Calculated properties

## bare W(110), surface W atom (bonded to 10 W, and to N of the adsorbate; 0.1 Å above the adsorbate-free surface's top heavy atom; one of 4 alike) beside the adsorbed product of the step N2H4 → NH2* + NH2* (N2H4 dissociates at its N-N bond), coverage 0.88 per nm²
PBEsol ΔSCF on r2SCAN+rVV10 geometries results
remark: its lab check passed, but had no case like this; the product may have lower forms
core-level W 4f7/2 binding energy (from the Fermi level, calibrated to one measured line): 31.22 eV
core-level W 4f7/2 binding-energy shift (relative to the substrate's own line): -0.17 eV